At the DFT (LDA) level, rock-salt TaC (Fm-3m) (+1.5% uniaxial strain along [111]) shows a calculated energy gap of 0.00 eV.
According to PET-OMAD-S (machine-learned potential), stannite copper cadmium tin selenide (#121) (-2.4% biaxial (001) strain at constant perpendicular cell length) has a strain energy per atom of 11.77 meV/atom and a mean biaxial stress (tension positive) of -3.476 GPa.
At the DFT (PBEsol) level, Ga2AlSb3 (I-4m2) shows a minimum optical phonon frequency ω_min at the Γ point (imaginary modes negative) of 48.78 cm^-1.
At the DFT (PBEsol) level, Ba2SrSn3O9 (P4/mmm) (-3% biaxial strain in the (001) plane) shows a strain component in the direction normal to (001) of 1.902 %.